Simulation summary

According to rev-vdW-DF2//r2SCAN+rVV10, the etch step CH3F(g) → CH3 (on 1 O) + F (on 1 Al) (CH3F breaking its C-F bond) on bare (0001) face of alpha-phase Al2O3 (lateral cell area of 1.37 nm²) (remark: not checked against measurements) has an activation barrier (from the adsorbed state) of 1.09 eV, a transition-state energy (relative to the separated reactants) of 0.19 eV and a reverse barrier of 1.95 eV.